Relaxed structures from a DFT study of these cases:
- C on O's site with added H near the interface of amorphous SiO2 on amorphous InGaZnO4
- C on O's site near the interface of amorphous SiO2 on amorphous InGaZnO4

They can include metastable forms and reference structures, such as a clean host or a free molecule. Learned potentials proposed many of the starting structures, and made any amorphous part.

A periodic cell (CGa20HIn20O149Si35Zn20, charge +4, net moment 1 μB), relaxed in r2SCAN:
246
Lattice="11 0 0 0 11 0 0 0 26.3236" pbc="T T T"
O 7.568 9.938 0.097
Zn 0.44 5.963 0.248
O 9.786 0.476 0.33
O 6.769 1.896 0.303
Zn 8.884 2.096 0.399
O 1.518 7.715 0.398
O 4.706 3.732 0.459
Ga 6.247 0.179 0.628
O 2.26 2.495 0.645
O 2.01 10.53 0.551
In 5.359 5.791 0.846
O 9.575 6.159 0.903
O 6.49 7.526 1.125
O 9.922 9.044 1.159
Ga 0.785 9.273 1.238
In 8.424 7.534 1.819
Zn 3.317 3.666 1.87
O 0.996 4.707 1.862
O 9.003 3.179 1.996
In 1.938 1.023 2.102
O 6.187 10.87 2.416
H 0.978 5.456 2.504
Ga 10.614 3.611 2.695
O 4.393 5.236 2.66
O 0.817 10.209 2.92
O 0.399 1.997 3.117
O 1.783 7.722 3.074
Zn 5.082 9.39 3.059
O 3.503 10.617 3.131
Zn 7.855 2.305 3.208
O 6.011 2.761 3.171
C 0.764 7.155 3.321
O 3.153 2.349 3.381
O 8.216 8.461 3.657
Ga 5.716 4.429 3.838
In 4.983 1.107 3.913
O 7.143 5.563 3.933
Zn 3.826 6.628 3.91
Zn 7.473 10.217 3.971
O 8.485 0.799 4.221
O 10.277 4.594 4.223
O 5.149 7.904 4.203
Ga 2.151 10.005 4.238
In 10.591 0.627 4.492
In 10.048 8.018 4.723
Zn 6.901 7.281 4.978
O 5.828 10.49 4.982
O 2.501 6.055 5.074
Ga 2.587 2.232 5.196
Zn 0.8 5.122 5.167
O 1.76 0.549 5.328
In 8.551 4.817 5.395
O 4.87 4.584 5.489
O 2.743 8.92 5.551
O 10.748 9.774 5.552
O 7.285 3.164 5.673
O 4.312 1.845 5.834
O 8.694 6.889 5.858
O 10.122 1.928 6.005
Zn 4.851 9.126 6.014
O 1.879 3.665 6.098
O 0.282 6.859 6.151
In 8.124 1.389 6.471
Ga 3.305 4.933 6.454
Ga 1.988 7.529 6.54
Ga 5.754 3.525 6.805
O 6.213 7.9 6.913
O 8.182 10.413 7.046
In 1.9 10.557 7.327
Zn 10.616 3.016 7.397
O 9.467 4.798 7.374
Zn 10.051 9.858 7.424
Ga 4.492 0.946 7.543
O 3.084 6.401 7.537
Ga 9.983 6.652 7.547
O 4.158 10.137 7.575
O 6.176 1.767 7.677
O 6.6 4.921 7.798
Ga 7.501 8.886 7.825
O 4.058 3.872 7.942
O 2.717 1.365 8.014
O 1.594 8.64 8.078
O 9.211 8.205 8.222
O 8.838 2.375 8.354
Zn 5.662 6.638 8.401
O 0.162 10.978 8.532
Ga 2.518 3.037 8.678
Ga 8.021 4.051 8.687
O 0.737 3.433 8.884
O 0.317 6.308 8.867
In 2.266 7.037 9.451
O 4.356 7.641 9.532
O 6.825 9.167 9.525
Zn 9.716 1.089 9.599
Ga 6.497 1.474 9.576
O 4.846 0.695 9.682
In 4.7 9.611 9.748
Ga 10.826 4.815 9.752
Zn 4.955 4.253 9.917
O 6.698 3.279 9.965
O 8.983 4.892 10.047
Zn 0.86 9.734 10.093
O 7.875 0.675 10.444
O 3.293 3.028 10.384
O 6.233 6.05 10.48
O 3.454 5.601 10.611
O 2.791 10.148 10.78
In 8.336 9.544 10.948
O 10.268 10.538 10.954
O 1.321 8.062 11.112
In 3.21 1.121 11.166
Ga 7.904 5.845 11.274
O 9.798 2.375 11.433
O 0.581 4.994 11.411
Ga 4.752 6.772 11.374
Zn 2.414 4.288 11.595
O 8.89 7.356 11.661
In 7.77 2.564 11.905
O 1.355 1.685 12.098
O 5.796 1.94 12.075
O 4.767 8.547 12.067
Ga 10.698 0.908 12.24
In 0.185 6.914 12.445
Zn 10.582 3.834 12.617
O 7.55 4.572 12.578
In 2.711 8.974 12.797
O 7.55 9.54 12.85
O 4.594 5.769 13.101
O 3.637 1.014 13.214
O 2.211 6.897 13.404
Si 5.197 1.435 13.504
O 2.485 4.217 13.524
O 10.148 5.499 13.619
Zn 8.497 7.937 13.58
Ga 5.749 9.181 13.612
O 9.876 10.972 13.611
O 10.39 8.342 13.786
O 1.317 10.152 13.771
O 5.951 0.07 13.949
O 8.233 2.081 14.026
In 6.034 4.399 14.017
Si 3.15 5.676 13.95
Zn 7.9 0.127 14.103
In 2.017 2.149 14.119
O 10.846 2.602 14.077
Si 10.837 9.814 14.299
O 6.69 7.739 14.426
O 5.203 2.651 14.538
O 4.059 9.17 14.562
Si 9.485 2.537 14.996
Si 9.782 5.474 15.211
O 9.144 4.024 15.541
O 3.501 5.706 15.514
O 8.697 6.668 15.5
O 6.411 5.359 15.699
Si 7.058 6.797 15.731
O 10.41 9.952 15.863
O 0.129 5.712 16.049
O 2.062 2.062 16.081
Si 4.015 9.65 16.143
O 9.763 1.52 16.209
O 5.369 10.488 16.391
O 7.9 10.79 16.396
O 2.729 10.541 16.509
Si 9.514 0.001 16.716
O 4.392 3.711 16.992
Si 3.645 5.128 17.039
O 6.651 7.545 17.088
O 4.129 8.386 17.127
Si 2.446 0.998 17.212
Si 6.515 0.168 17.262
O 6.279 1.767 17.341
O 2.135 5.001 17.623
Si 0.63 5.591 17.583
Si 4.954 2.53 17.93
Si 5.246 7.521 17.921
O 4.549 6.07 18.005
O 3.775 1.425 18.052
O 0.619 7.088 18.203
O 1.234 0.874 18.268
O 9.831 10.822 18.268
O 10.592 4.651 18.401
O 6.568 10.556 18.754
Si 10.864 0.779 19.095
O 10.063 2.176 19.224
O 5.369 3.154 19.371
O 5.707 8.121 19.359
O 2.622 8.233 19.556
Si 10.333 3.692 19.676
Si 1.182 7.492 19.653
Si 5.903 9.648 19.913
O 4.388 10.063 20.337
O 3.118 4.064 20.37
O 0.18 8.505 20.424
O 0.173 0.154 20.543
O 1.383 6.138 20.511
O 0.642 3.628 20.607
Si 4.697 3.91 20.615
O 9.107 4.253 20.607
O 5.237 5.425 20.848
Si 3.333 8.944 20.833
Si 1.778 4.666 21.01
Si 0.593 9.806 21.31
O 6.774 9.788 21.261
O 4.013 7.753 21.727
O 2.174 9.708 21.667
O 4.947 3.063 21.975
Si 4.977 6.495 22.024
Si 8.807 4.008 22.169
O 7.555 3.029 22.378
O 6.445 7.036 22.395
O 1.911 4.777 22.623
O 10.829 9.803 22.724
O 6.083 0.871 22.837
O 8.9 8.012 22.793
Si 6.734 10.393 22.771
Si 6.128 2.47 22.888
O 10.151 3.451 22.887
O 8.467 5.396 23.02
Si 7.818 6.893 23.17
O 8.303 10.567 23.202
O 4.342 5.687 23.323
Si 9.431 9.433 23.378
Si 2.901 5.127 23.822
O 5.959 9.437 23.805
O 5.864 2.98 24.419
Si 10.555 3.493 24.444
O 2.976 3.782 24.742
O 2.272 6.372 24.717
O 0.733 2.446 24.793
O 7.537 6.963 24.796
O 2.984 0.998 24.947
O 2.866 9.141 24.907
O 10.834 5.021 24.999
O 9.709 9.296 24.979
O 9.139 3.212 25.224
Si 2.264 2.438 25.327
In 8.693 5.304 25.533
In 6.108 8.449 25.53
Si 2.747 7.655 25.575
Si 3.177 10.555 25.672
Si 6.035 3.233 25.987
O 4.25 7.306 26.134
O 6.917 4.588 26.319
Si 9.224 10.043 26.32
O 4.7 10.404 26.284

A periodic cell (CGa20HIn20O149Si35Zn20, charge +4, net moment 1 μB), relaxed in r2SCAN:
246
Lattice="11 0 0 0 11 0 0 0 26.3236" pbc="T T T"
O 6.938 4.565 0.002
Si 9.217 10.127 0.037
O 7.552 9.986 0.116
O 4.622 10.311 0.207
O 9.731 0.555 0.449
O 6.71 1.889 0.354
O 4.684 3.764 0.506
Zn 8.794 2.159 0.565
O 2.016 6.971 0.567
Ga 6.217 0.176 0.706
O 2.19 2.605 0.718
Zn 0.492 5.528 0.655
O 1.898 10.615 0.743
In 5.401 5.792 0.859
O 9.614 6.112 1.054
O 6.511 7.557 1.16
O 9.875 9.095 1.184
Ga 0.714 9.328 1.559
In 8.454 7.571 1.832
C 1.898 7.749 1.797
Zn 3.116 3.885 1.948
In 1.938 1.151 2.212
O 8.986 3.189 2.188
O 3.133 8.071 2.323
O 1.001 4.704 2.384
H 1.405 7.041 2.482
O 6.099 10.778 2.488
Zn 4.712 9.329 2.566
O 4.369 5.332 2.654
Ga 10.606 3.547 2.897
O 5.997 2.754 3.167
O 0.709 10.225 3.204
O 3.471 10.816 3.226
O 0.418 1.969 3.358
O 3.17 2.492 3.431
Zn 7.843 2.358 3.467
O 8.286 8.513 3.678
Ga 5.591 4.427 3.777
Zn 3.854 6.912 3.789
O 7.023 5.577 3.94
Zn 7.373 10.223 3.909
In 5.011 1.121 3.997
O 5.216 8.226 4.21
O 8.553 0.745 4.289
Ga 2.179 10.084 4.311
Zn 0.876 5.416 4.405
O 10.264 4.354 4.584
In 10.607 0.619 4.739
O 2.509 6.19 4.925
Zn 6.775 7.307 4.951
In 9.765 8.283 5.108
Ga 2.592 2.28 5.193
O 6.109 10.835 5.291
O 1.794 0.605 5.438
O 4.776 4.55 5.441
In 8.348 4.834 5.425
O 7.251 3.045 5.609
O 2.765 8.965 5.571
O 10.868 9.798 5.81
O 4.279 1.898 5.925
O 0.18 6.888 5.924
O 8.515 6.872 5.915
O 1.791 3.711 6.039
Zn 4.986 9.279 5.987
In 7.892 1.156 6.434
O 10.086 1.742 6.44
Ga 3.216 4.982 6.357
Ga 1.916 7.52 6.401
Zn 10.844 3.515 6.541
Ga 5.621 3.418 6.71
O 6.186 7.913 6.968
O 8.341 10.236 7.1
O 9.4 4.691 7.306
In 1.993 10.45 7.323
O 3.086 6.459 7.413
Ga 10.024 6.5 7.493
O 4.183 10.132 7.604
Ga 4.458 0.949 7.698
O 6.107 1.756 7.682
O 6.524 4.818 7.691
Zn 10.17 9.689 7.735
O 3.899 3.888 7.891
Ga 7.549 8.767 7.891
O 1.45 8.537 7.981
O 2.694 1.29 8.169
O 9.253 8.011 8.248
Zn 5.583 6.602 8.35
Zn 10.293 1.55 8.505
O 8.43 2.145 8.542
Ga 2.37 3.023 8.593
O 0.344 10.936 8.579
O 0.514 3.212 8.715
Ga 7.901 3.977 8.662
O 0.415 6.03 8.669
In 2.238 7.016 9.344
Ga 6.716 1.479 9.527
O 4.306 7.684 9.498
O 6.889 9.271 9.547
Ga 10.745 4.649 9.677
O 4.935 0.73 9.759
Zn 4.812 4.179 9.834
In 4.762 9.632 9.821
O 8.912 4.94 9.9
O 6.556 3.302 10.02
Zn 0.851 9.745 10.186
O 3.126 3.046 10.318
O 6.235 6.144 10.379
O 3.444 5.59 10.525
O 2.789 10.121 10.79
O 10.193 10.457 10.88
O 7.532 0.747 10.999
In 3.069 1.125 11.033
O 1.311 8.018 11.02
In 8.28 9.687 11.054
Ga 7.896 5.918 11.169
O 0.504 5.013 11.311
Ga 4.728 6.782 11.285
O 9.745 2.59 11.411
Zn 2.345 4.343 11.546
O 8.887 7.391 11.647
Ga 10.509 0.972 11.916
In 7.74 2.678 11.92
O 1.225 1.642 11.986
O 4.771 8.557 12.029
In 0.104 6.958 12.344
O 7.601 4.712 12.541
O 5.667 2.642 12.552
Zn 10.535 3.913 12.632
In 2.691 8.96 12.78
O 4.519 5.78 13.028
O 7.551 9.52 12.989
O 3.559 1.138 13.1
O 2.158 6.911 13.366
O 9.877 0.104 13.467
O 2.416 4.217 13.465
Si 5.044 1.512 13.59
O 10.188 5.569 13.635
Zn 8.494 7.889 13.602
Ga 5.737 9.174 13.59
O 5.894 0.173 13.741
O 10.383 8.442 13.67
O 1.337 10.216 13.724
In 5.986 4.456 13.862
Si 3.081 5.669 13.896
Zn 7.88 0.209 14.015
In 1.821 2.082 14.01
O 8.173 2.154 14.056
O 10.806 2.732 14.135
Si 10.814 9.926 14.157
O 6.578 7.659 14.373
O 4.054 9.206 14.526
O 5.072 2.688 14.733
Si 9.434 2.608 15.014
Si 9.768 5.519 15.206
O 8.653 6.712 15.426
O 3.469 5.677 15.459
O 9.09 4.096 15.553
O 6.405 5.279 15.612
Si 7.001 6.745 15.667
O 10.383 10.051 15.725
O 2.237 2.041 15.941
O 0.074 5.753 16.099
Si 4.022 9.664 16.115
O 9.716 1.582 16.22
O 5.378 10.533 16.279
O 7.891 10.8 16.371
O 2.732 10.526 16.518
Si 9.506 0.035 16.659
O 4.405 3.712 16.976
Si 3.611 5.112 16.989
O 6.632 7.461 17.049
Si 2.473 1.019 17.148
O 4.168 8.419 17.112
Si 6.508 0.166 17.224
O 6.278 1.766 17.311
O 2.109 4.951 17.578
Si 0.604 5.546 17.61
Si 4.966 2.533 17.921
Si 5.242 7.496 17.898
O 3.779 1.435 18.037
O 4.494 6.071 17.959
O 1.205 0.986 18.139
O 9.874 10.789 18.194
O 0.61 7.02 18.278
O 10.6 4.566 18.422
O 6.507 10.531 18.706
Si 10.896 0.745 19.037
O 10.038 2.098 19.272
O 5.418 3.159 19.343
O 5.727 8.087 19.331
O 2.635 8.099 19.631
Si 10.375 3.607 19.706
Si 1.172 7.4 19.732
Si 5.882 9.618 19.89
O 3.206 4.129 20.337
O 4.36 9.995 20.317
O 0.317 0.069 20.431
O 0.19 8.433 20.497
O 0.737 3.489 20.558
Si 4.78 3.936 20.595
O 1.323 6.04 20.588
O 9.209 4.198 20.691
O 5.382 5.433 20.819
Si 3.36 8.852 20.874
Si 1.819 4.572 21.005
O 6.746 9.778 21.243
Si 0.638 9.766 21.315
O 2.205 9.607 21.721
O 4.112 7.705 21.769
O 5.019 3.079 21.947
Si 5.072 6.435 22.049
Si 8.896 3.994 22.257
O 7.607 3.065 22.484
O 6.511 6.981 22.534
O 1.952 4.589 22.613
O 10.84 9.886 22.704
Si 6.738 10.413 22.747
O 6.098 0.893 22.797
O 8.95 8.057 22.833
Si 6.157 2.488 22.915
O 10.222 3.432 23.002
O 8.612 5.412 23.073
O 8.311 10.606 23.137
O 4.404 5.524 23.247
Si 7.934 6.886 23.235
Si 9.455 9.506 23.382
Si 2.951 5.024 23.773
O 5.98 9.494 23.833
O 5.835 2.95 24.451
O 2.354 6.373 24.504
Si 10.598 3.408 24.57
O 0.759 2.325 24.847
O 2.988 3.726 24.769
O 7.711 6.969 24.872
O 9.709 9.443 24.99
O 3.012 0.94 25.146
O 10.952 4.89 25.228
O 2.736 9.041 25.233
O 9.157 3.174 25.322
Si 2.277 2.406 25.41
Si 2.923 7.451 25.536
In 6.244 8.428 25.499
In 8.779 5.275 25.645
O 4.498 7.171 25.836
Si 3.093 10.499 25.913
Si 5.993 3.236 26.022

A periodic cell (CGa20HIn20O149Si35Zn20, charge +4, net moment 1 μB), relaxed in r2SCAN:
246
Lattice="11 0 0 0 11 0 0 0 26.3236" pbc="T T T"
O 6.873 4.579 0.04
O 7.457 9.952 0.04
Si 9.115 10.065 0.026
Zn 0.789 5.595 0.247
O 6.636 1.911 0.307
O 4.596 3.818 0.442
O 1.506 7.528 0.381
O 9.605 0.479 0.522
Zn 8.771 2.135 0.481
Ga 6.125 0.179 0.582
O 2.418 2.227 0.551
O 1.891 10.311 0.552
In 5.316 5.8 0.904
O 6.414 7.567 1.143
O 9.765 8.955 1.109
O 9.282 5.921 1.165
Ga 0.679 9.019 1.346
O 1.183 4.458 1.723
H 9.036 5.093 1.658
Zn 3.071 3.721 1.819
In 8.287 7.594 1.922
O 9.094 3.322 2.016
In 1.953 0.892 2.053
O 6.162 10.884 2.374
Ga 10.831 3.587 2.643
O 4.394 5.245 2.708
C 0.475 7.553 2.941
Zn 5.09 9.397 3.036
O 0.832 10.137 2.998
O 0.427 1.9 3.081
O 1.381 6.82 3.072
O 3.509 10.618 3.098
O 6.103 2.793 3.173
O 3.152 2.336 3.348
Zn 7.963 2.403 3.266
O 8.216 8.538 3.739
In 4.992 1.162 3.847
Ga 5.746 4.458 3.814
O 7.207 5.584 3.885
Zn 3.878 6.643 3.964
Zn 7.461 10.299 3.959
O 8.527 0.841 4.226
O 10.381 4.606 4.15
O 5.228 7.907 4.157
Ga 2.205 10.033 4.276
In 10.629 0.603 4.507
In 10.069 8.058 4.764
O 5.816 10.549 4.948
Zn 6.937 7.288 4.998
Zn 0.891 5.146 5.094
Ga 2.612 2.237 5.163
O 2.591 6.053 5.152
In 8.655 4.822 5.333
O 1.814 0.534 5.377
O 2.853 8.812 5.409
O 4.946 4.6 5.495
O 10.77 9.787 5.618
O 7.386 3.189 5.673
O 4.34 1.876 5.804
O 8.733 6.874 5.85
O 10.194 1.904 6.033
Zn 4.88 9.172 5.976
O 1.917 3.668 6.082
O 0.341 6.87 6.11
In 8.185 1.393 6.483
Ga 3.368 4.897 6.476
Ga 2.089 7.502 6.498
Ga 5.835 3.542 6.787
O 6.222 7.934 6.881
O 8.198 10.417 7.081
Zn 10.665 3.043 7.397
O 9.511 4.801 7.354
In 1.909 10.588 7.389
Ga 4.506 0.983 7.499
O 3.294 6.431 7.544
Ga 10.043 6.649 7.516
Zn 10.065 9.86 7.481
O 4.163 10.171 7.544
O 6.211 1.78 7.638
O 6.595 4.948 7.816
Ga 7.519 8.866 7.844
O 2.744 1.394 8.034
O 4.093 3.863 7.956
O 1.672 8.619 7.985
Zn 5.411 6.644 8.202
O 9.236 8.18 8.208
O 8.869 2.397 8.363
O 0.192 10.955 8.602
Ga 2.555 3.058 8.719
Ga 8.049 4.092 8.674
O 0.389 6.303 8.824
O 0.768 3.447 8.907
In 2.284 7.106 9.445
Ga 6.536 1.495 9.527
O 6.853 9.199 9.534
Zn 9.73 1.14 9.647
O 4.377 7.696 9.556
O 4.877 0.733 9.664
In 4.733 9.659 9.744
Ga 10.851 4.846 9.75
Zn 5.018 4.311 9.929
O 6.743 3.285 9.96
O 9.004 4.951 10.025
Zn 0.871 9.831 10.209
O 3.342 3.083 10.417
O 7.873 0.704 10.462
O 6.196 5.998 10.548
O 3.417 5.673 10.618
O 2.821 10.2 10.8
In 8.341 9.58 10.973
O 10.257 10.605 11.008
O 1.315 8.117 11.113
In 3.271 1.172 11.194
Ga 7.897 5.857 11.274
O 9.793 2.417 11.444
O 0.572 5.034 11.421
Ga 4.747 6.805 11.382
Zn 2.415 4.34 11.601
O 8.878 7.375 11.668
In 7.75 2.567 11.901
O 1.378 1.716 12.099
O 5.764 1.971 12.098
O 4.77 8.575 12.089
Ga 10.703 0.982 12.3
In 0.19 6.951 12.45
Zn 10.542 3.887 12.621
O 7.589 4.576 12.592
In 2.723 9.01 12.817
O 7.55 9.562 12.869
O 4.583 5.792 13.119
O 3.635 1.028 13.255
O 2.207 6.934 13.413
Si 5.193 1.459 13.539
O 2.47 4.256 13.534
O 9.873 -0.001 13.64
O 10.152 5.537 13.636
Zn 8.49 7.946 13.584
Ga 5.749 9.201 13.632
O 10.38 8.365 13.792
O 1.31 10.17 13.783
O 5.952 0.091 13.967
O 8.218 2.093 14.031
In 6.038 4.422 14.002
Si 3.141 5.71 13.964
Zn 7.899 0.14 14.118
In 2.021 2.193 14.118
O 10.826 2.601 14.051
Si 10.832 9.833 14.313
O 6.69 7.757 14.438
O 5.205 2.681 14.564
O 4.058 9.185 14.584
Si 9.474 2.546 14.993
Si 9.778 5.492 15.223
O 9.15 4.035 15.539
O 3.475 5.741 15.532
O 8.691 6.68 15.523
O 6.401 5.372 15.696
Si 7.05 6.809 15.741
O 10.404 9.96 15.878
O 2.049 2.089 16.08
O 0.123 5.723 16.067
O 9.757 1.532 16.209
Si 4.003 9.672 16.161
O 5.355 10.513 16.4
O 7.891 10.805 16.416
O 2.714 10.564 16.518
Si 9.507 0.013 16.725
O 4.378 3.734 16.994
Si 3.629 5.15 17.049
O 6.636 7.558 17.095
Si 2.431 1.026 17.211
O 4.117 8.416 17.157
Si 6.503 0.188 17.273
O 6.27 1.787 17.348
O 2.123 5.014 17.644
Si 0.616 5.596 17.6
Si 4.942 2.552 17.926
Si 5.235 7.536 17.933
O 4.536 6.087 18.017
O 3.761 1.449 18.053
O 0.593 7.09 18.227
O 1.216 0.916 18.264
O 9.825 10.834 18.277
O 10.58 4.649 18.414
O 6.535 10.575 18.765
Si 10.855 0.796 19.101
O 10.029 2.18 19.245
O 5.356 3.175 19.368
O 5.703 8.127 19.373
O 2.604 8.194 19.594
Si 10.322 3.692 19.689
Si 1.146 7.488 19.681
Si 5.877 9.658 19.921
O 3.115 4.132 20.366
O 0.154 8.523 20.434
O 4.357 10.045 20.354
O 0.192 0.171 20.542
O 0.642 3.603 20.606
Si 4.689 3.934 20.61
O 9.113 4.272 20.635
O 1.304 6.136 20.552
O 5.27 5.433 20.862
Si 3.316 8.918 20.862
Si 1.753 4.667 21.017
Si 0.584 9.82 21.318
O 6.748 9.816 21.264
O 2.158 9.687 21.692
O 4 7.729 21.762
O 4.911 3.074 21.967
Si 4.966 6.473 22.054
Si 8.791 4.03 22.191
O 7.514 3.082 22.393
O 6.416 7.028 22.479
O 1.882 4.741 22.631
O 10.807 9.843 22.723
O 8.872 8.069 22.83
Si 6.707 10.428 22.77
O 6.05 0.904 22.856
Si 6.09 2.503 22.899
O 10.117 3.45 22.927
O 8.476 5.431 23.05
Si 7.817 6.931 23.209
O 8.279 10.634 23.169
O 4.321 5.617 23.321
Si 9.406 9.509 23.384
Si 2.924 4.951 23.815
O 5.952 9.453 23.797
O 5.818 3.034 24.421
Si 10.483 3.438 24.494
O 2.985 3.528 24.61
O 2.782 0.75 24.809
O 2.303 6.097 24.85
O 7.566 6.99 24.846
O 0.656 2.404 24.868
O 2.797 8.961 24.86
O 9.684 9.438 24.982
O 10.732 4.978 25.086
O 9.048 3.16 25.236
Si 2.229 2.235 25.258
In 8.625 5.271 25.495
In 6.035 8.453 25.52
Si 2.722 7.501 25.578
Si 3.034 10.38 25.649
Si 5.928 3.266 26.002
O 4.254 7.249 26.096
O 4.58 10.335 26.263

A periodic cell (CGa20HIn20O149Si35Zn20, charge +4, net moment 1 μB), relaxed in r2SCAN:
246
Lattice="11 0 0 0 11 0 0 0 26.3236" pbc="T T T"
O 7.57 9.947 0.089
O 9.787 0.485 0.324
O 6.766 1.906 0.294
Zn 0.443 5.962 0.251
Zn 8.878 2.102 0.401
O 1.518 7.716 0.397
O 4.704 3.745 0.458
O 2.008 10.531 0.548
Ga 6.251 0.19 0.619
O 2.264 2.494 0.643
In 5.361 5.802 0.849
O 9.58 6.164 0.904
O 6.493 7.539 1.126
O 9.924 9.054 1.158
Ga 0.788 9.272 1.238
In 8.43 7.542 1.817
Zn 3.315 3.672 1.869
O 1 4.696 1.862
O 9.006 3.173 2.002
In 1.946 1.022 2.099
O 6.203 10.88 2.407
H 0.985 5.441 2.51
Ga 10.62 3.595 2.697
O 4.391 5.243 2.659
O 0.831 10.195 2.925
Zn 5.096 9.392 3.017
O 0.407 1.984 3.124
O 1.791 7.695 3.058
O 3.519 10.626 3.112
Zn 7.866 2.305 3.23
O 6.021 2.764 3.164
C 0.772 7.136 3.323
O 3.157 2.352 3.381
O 8.236 8.467 3.656
Ga 5.718 4.434 3.823
In 4.991 1.114 3.908
O 7.148 5.565 3.927
Zn 3.834 6.648 3.911
Zn 7.481 10.22 3.963
O 8.503 0.794 4.23
O 10.281 4.569 4.229
O 5.175 7.911 4.16
Ga 2.179 10.004 4.229
In 10.607 0.612 4.503
In 10.07 8.018 4.724
Zn 6.918 7.294 4.958
O 5.846 10.511 4.978
O 2.517 6.046 5.078
Ga 2.59 2.226 5.196
Zn 0.803 5.117 5.161
O 1.781 0.533 5.33
In 8.551 4.818 5.389
O 4.88 4.566 5.478
O 2.793 8.892 5.502
O 10.764 9.765 5.573
O 7.308 3.148 5.67
O 4.316 1.847 5.835
O 8.713 6.888 5.847
O 10.148 1.875 6.047
Zn 4.861 9.154 5.993
O 1.879 3.664 6.089
O 0.315 6.848 6.147
Ga 3.319 4.907 6.444
In 8.135 1.367 6.48
Ga 2.046 7.51 6.509
Ga 5.763 3.505 6.791
O 6.205 7.91 6.875
O 8.181 10.391 7.064
In 1.896 10.549 7.34
Zn 10.608 3.017 7.408
O 9.465 4.794 7.367
Zn 10.047 9.842 7.443
Ga 4.482 0.95 7.548
O 3.244 6.428 7.506
Ga 10.003 6.643 7.535
O 4.152 10.141 7.571
O 6.178 1.757 7.666
O 6.566 4.922 7.789
Ga 7.497 8.852 7.837
O 4.049 3.862 7.94
O 2.707 1.368 8.016
O 1.63 8.604 8.023
Zn 5.431 6.621 8.217
O 9.213 8.178 8.224
O 8.83 2.38 8.363
O 0.173 10.938 8.562
Ga 2.518 3.036 8.698
Ga 8.006 4.07 8.682
O 0.356 6.279 8.835
O 0.732 3.424 8.9
In 2.262 7.067 9.443
O 4.354 7.66 9.539
O 6.829 9.184 9.529
Zn 9.708 1.107 9.622
Ga 6.503 1.479 9.559
O 4.845 0.709 9.677
Ga 10.821 4.818 9.755
In 4.71 9.625 9.76
Zn 4.977 4.287 9.93
O 6.706 3.278 9.962
O 8.976 4.923 10.03
Zn 0.854 9.785 10.153
O 3.306 3.052 10.397
O 7.86 0.687 10.463
O 6.19 5.994 10.525
O 3.411 5.636 10.609
O 2.796 10.17 10.798
In 8.329 9.557 10.96
O 10.25 10.579 10.979
O 1.301 8.088 11.105
In 3.228 1.145 11.185
Ga 7.881 5.847 11.273
O 9.784 2.4 11.439
O 0.56 5.012 11.417
Ga 4.737 6.782 11.372
Zn 2.397 4.308 11.596
O 8.867 7.363 11.662
In 7.749 2.562 11.907
O 1.357 1.703 12.1
O 5.766 1.959 12.085
O 4.763 8.559 12.07
Ga 10.689 0.951 12.271
In 0.178 6.933 12.445
Zn 10.542 3.865 12.623
O 7.569 4.57 12.591
In 2.709 8.991 12.806
O 7.544 9.551 12.862
O 4.577 5.778 13.106
O 3.625 1.024 13.24
O 2.2 6.917 13.405
Si 5.185 1.45 13.522
O 2.465 4.238 13.528
O 10.142 5.523 13.63
Zn 8.485 7.938 13.581
Ga 5.744 9.19 13.616
O 9.867 10.987 13.626
O 10.376 8.356 13.785
O 1.306 10.16 13.775
O 5.943 0.082 13.953
O 8.217 2.087 14.034
In 6.028 4.414 14.008
Si 3.135 5.693 13.954
Zn 7.891 0.133 14.117
In 2.007 2.175 14.122
O 10.826 2.602 14.062
Si 10.827 9.824 14.304
O 6.681 7.745 14.429
O 5.198 2.668 14.551
O 4.056 9.18 14.568
Si 9.473 2.544 14.997
Si 9.775 5.487 15.219
O 9.145 4.033 15.543
O 3.483 5.724 15.52
O 8.687 6.677 15.513
O 6.4 5.366 15.698
Si 7.047 6.804 15.735
O 10.404 9.957 15.87
O 2.046 2.08 16.085
O 0.123 5.726 16.056
Si 4.008 9.664 16.147
O 9.759 1.528 16.21
O 5.363 10.501 16.395
O 7.894 10.8 16.402
O 2.722 10.559 16.505
Si 9.509 0.009 16.72
O 4.384 3.727 16.993
Si 3.635 5.142 17.042
O 6.638 7.555 17.089
O 4.119 8.404 17.135
Si 2.438 1.014 17.211
Si 6.51 0.181 17.267
O 6.273 1.78 17.342
O 2.127 5.01 17.63
Si 0.623 5.603 17.588
Si 4.948 2.545 17.927
Si 5.235 7.534 17.925
O 3.768 1.44 18.05
O 4.537 6.084 18.008
O 0.615 7.101 18.208
O 1.229 0.886 18.27
O 9.825 10.834 18.273
O 10.584 4.664 18.405
O 6.561 10.57 18.758
Si 10.86 0.791 19.098
O 10.057 2.188 19.227
O 5.365 3.167 19.368
O 5.701 8.134 19.362
O 2.619 8.241 19.564
Si 10.33 3.703 19.678
Si 1.177 7.503 19.658
Si 5.897 9.66 19.917
O 4.383 10.074 20.345
O 3.117 4.081 20.372
O 0.176 8.519 20.426
O 0.172 0.168 20.546
O 1.375 6.15 20.518
O 0.641 3.637 20.606
Si 4.695 3.922 20.614
O 9.105 4.264 20.611
O 5.24 5.436 20.849
Si 3.33 8.953 20.839
Si 1.774 4.678 21.012
Si 0.591 9.819 21.313
O 6.771 9.8 21.264
O 4.012 7.762 21.733
O 2.171 9.717 21.672
O 4.946 3.072 21.971
Si 4.976 6.503 22.026
Si 8.806 4.016 22.173
O 7.554 3.037 22.378
O 6.444 7.044 22.401
O 1.907 4.783 22.625
O 10.824 9.817 22.725
O 6.081 0.882 22.843
O 8.9 8.019 22.792
Si 6.729 10.403 22.774
Si 6.125 2.481 22.888
O 10.15 3.457 22.889
O 8.467 5.403 23.026
Si 7.819 6.901 23.172
O 8.297 10.572 23.209
O 4.341 5.691 23.322
Si 9.429 9.441 23.379
Si 2.901 5.129 23.822
O 5.95 9.447 23.806
O 5.861 2.998 24.416
Si 10.555 3.496 24.446
O 2.977 3.782 24.739
O 2.275 6.372 24.721
O 0.732 2.449 24.794
O 7.54 6.973 24.798
O 2.983 0.999 24.943
O 2.867 9.143 24.906
O 10.836 5.025 25
O 9.711 9.299 24.978
O 9.138 3.219 25.227
Si 2.264 2.439 25.325
In 8.695 5.311 25.533
In 6.11 8.456 25.528
Si 2.748 7.658 25.575
Si 3.177 10.558 25.671
Si 6.033 3.246 25.985
O 4.252 7.314 26.137
O 6.918 4.599 26.321
Si 9.227 10.051 26.317
O 4.699 10.409 26.288
